Simulation summary

We ran r2SCAN on LaCu2Ga5 (Immm, orthorhombic) and found that its average Bader volume of La is 22.7 Å^3, its average Bader volume of Cu is 15.1 Å^3 and its average Bader volume of Ga is 17.4 Å^3.
We ran r2SCAN on HfCo6Ga6 (Immm, orthorhombic) and found that its average Bader volume of Hf is 14.2 Å^3, its average Bader volume of Co is 12.2 Å^3 and its average Bader volume of Ga is 14.2 Å^3.
We ran r2SCAN+U+rVV10 on KVCl5 (Imm2, orthorhombic) and found that its average Bader volume of K is 23.0 Å^3, its average Bader volume of V is 8.9 Å^3 and its average Bader volume of Cl is 33.0 Å^3.
We ran r2SCAN+U on U2O2Cl4F (Cmmm, orthorhombic) and found that its average Bader volume of U is 17.0 Å^3, its average Bader volume of O is 17.3 Å^3, its average Bader volume of Cl is 30.2 Å^3 and its average Bader volume of F is 15.8 Å^3.
We ran r2SCAN on PdBe12 (I4/mmm, tetragonal) and found that its average Bader volume of Pd is 19.4 Å^3 and its average Bader volume of Be is 3.5 Å^3.
We ran r2SCAN on Tm3FeSi3 (C2/m) and found that its average Bader volume of Tm is 16.2 Å^3, its average Bader volume of Fe is 15.4 Å^3 and its average Bader volume of Si is 23.1 Å^3.
When Sm3NpN4 (P2/c, monoclinic) is calculated with r2SCAN, the average Bader volume of Sm is 16.4 Å^3, the average Bader volume of Np is 17.5 Å^3 and the average Bader volume of N is 14.8 Å^3.
When Mg2MoO4 (P4122, tetragonal) is calculated with r2SCAN+U, the average Bader volume of Mg is 4.9 Å^3, the average Bader volume of Mo is 10.5 Å^3 and the average Bader volume of O is 14.6 Å^3.
When NiZnSb2 (P-3m1, trigonal) is calculated with r2SCAN, the average Bader volume of Ni is 13.5 Å^3, the average Bader volume of Zn is 14.5 Å^3 and the average Bader volume of Sb is 25.3 Å^3.
When quadruple perovskite LaCu3Fe4O12 is calculated with r2SCAN+U, the average Bader volume of La is 15.9 Å^3, the average Bader volume of Cu is 9.0 Å^3, the average Bader volume of Fe is 7.3 Å^3 and the average Bader volume of O is 11.0 Å^3.
When CaY3Pd12 (P4/mmm, tetragonal) is calculated with r2SCAN, the average Bader volume of Ca is 11.5 Å^3, the average Bader volume of Y is 13.1 Å^3 and the average Bader volume of Pd is 18.6 Å^3.
When HfIrCuSn (F-43m) is calculated with r2SCAN, the average Bader volume of Hf is 13.1 Å^3, the average Bader volume of Ir is 22.8 Å^3, the average Bader volume of Cu is 13.2 Å^3 and the average Bader volume of Sn is 17.6 Å^3.
When Ni5Rh4Cu (C2/m, monoclinic) is calculated with r2SCAN, the average Bader volume of Ni is 10.6 Å^3, the average Bader volume of Rh is 14.5 Å^3 and the average Bader volume of Cu is 10.6 Å^3.
When Ni5IrTe12 (C2/m, monoclinic) is calculated with r2SCAN+rVV10, the average Bader volume of Ni is 12.3 Å^3, the average Bader volume of Ir is 20.2 Å^3 and the average Bader volume of Te is 28.9 Å^3.
When Tl4Ag6S5 (P31m, trigonal) is calculated with r2SCAN+rVV10, the average Bader volume of Tl is 29.3 Å^3, the average Bader volume of Ag is 21.3 Å^3 and the average Bader volume of S is 24.4 Å^3.
We ran r2SCAN+rVV10 on Na3Y2ScTe6 (C2/m, monoclinic) and found that its average Bader volume of Na is 10.0 Å^3, its average Bader volume of Y is 16.3 Å^3, its average Bader volume of Sc is 12.1 Å^3 and its average Bader volume of Te is 48.0 Å^3.
When La2SnSi2 (Cmmm, orthorhombic) is calculated with r2SCAN, the average Bader volume of La is 23.8 Å^3, the average Bader volume of Sn is 34.6 Å^3 and the average Bader volume of Si is 22.7 Å^3.
When Cs2TlAg2Br7 (I4/mmm, tetragonal) is calculated with r2SCAN+rVV10, the average Bader volume of Cs is 38.7 Å^3, the average Bader volume of Tl is 31.9 Å^3, the average Bader volume of Ag is 16.8 Å^3 and the average Bader volume of Br is 35.0 Å^3.
We ran r2SCAN on BaTh(PO4)2 (C2, monoclinic) and found that its average Bader volume of Ba is 24.8 Å^3, its average Bader volume of Th is 17.3 Å^3, its average Bader volume of P is 2.8 Å^3 and its average Bader volume of O is 15.9 Å^3.
We ran r2SCAN on Na2Nb2MoS6 (R32, rhombohedral) and found that its average Bader volume of Na is 9.6 Å^3, its average Bader volume of Nb is 12.8 Å^3, its average Bader volume of Mo is 13.8 Å^3 and its average Bader volume of S is 25.1 Å^3.
We ran r2SCAN+rVV10 on KAg2AcI6 (R-3, rhombohedral) and found that its average Bader volume of K is 22.0 Å^3, its average Bader volume of Ag is 28.8 Å^3, its average Bader volume of Ac is 27.1 Å^3 and its average Bader volume of I is 55.4 Å^3.
When barium zirconate (I4/mcm, tetragonal) is calculated with r2SCAN, the average Bader volume of Ba is 22.6 Å^3, the average Bader volume of Zr is 9.9 Å^3 and the average Bader volume of O is 14.0 Å^3.
When SrNi(CN)4·5H2O (C2/m) is calculated with r2SCAN+rVV10, the average Bader volume of Sr is 16.6 Å^3, the average Bader volume of Ni is 12.1 Å^3, the average Bader volume of C is 11.0 Å^3, the average Bader volume of O is 18.3 Å^3, the average Bader volume of N is 19.6 Å^3 and the average Bader volume of H is 2.2 Å^3.
When γ′-Fe3PtN is calculated with r2SCAN, the average Bader volume of Fe is 9.4 Å^3, the average Bader volume of Pt is 20.1 Å^3 and the average Bader volume of N is 8.5 Å^3.
When FrMg4Sb3 (P4/mmm, tetragonal) is calculated with r2SCAN+rVV10, the average Bader volume of Fr is 45.6 Å^3, the average Bader volume of Mg is 7.9 Å^3 and the average Bader volume of Sb is 59.9 Å^3.
We ran r2SCAN+rVV10 on C6H12N2O4 (P21, monoclinic) and found that its average Bader volume of C is 6.6 Å^3, its average Bader volume of H is 4.7 Å^3, its average Bader volume of O is 17.3 Å^3 and its average Bader volume of N is 12.7 Å^3.
We ran r2SCAN on RbAgPdF5 (Imma, orthorhombic) and found that its average Bader volume of Rb is 26.1 Å^3, its average Bader volume of Ag is 15.8 Å^3, its average Bader volume of Pd is 16.6 Å^3 and its average Bader volume of F is 14.7 Å^3.
We ran r2SCAN+rVV10 on CaPt4Bi12 (Im-3) and found that its average Bader volume of Ca is 17.7 Å^3, its average Bader volume of Pt is 24.4 Å^3 and its average Bader volume of Bi is 31.0 Å^3.
We ran r2SCAN on SmCuCd (P-62m) and found that its average Bader volume of Sm is 20.2 Å^3, its average Bader volume of Cu is 20.3 Å^3 and its average Bader volume of Cd is 23.8 Å^3.
When MoGa5 (P6322, hexagonal) is calculated with r2SCAN, the average Bader volume of Mo is 17.2 Å^3 and the average Bader volume of Ga is 15.2 Å^3.
When La5Sb4S (I4/m, tetragonal) is calculated with r2SCAN+rVV10, the average Bader volume of La is 24.2 Å^3, the average Bader volume of Sb is 43.7 Å^3 and the average Bader volume of S is 33.2 Å^3.
We ran r2SCAN on cubic Laves phase NpFe2 and found that its average Bader volume of Np is 19.9 Å^3 and its average Bader volume of Fe is 13.7 Å^3.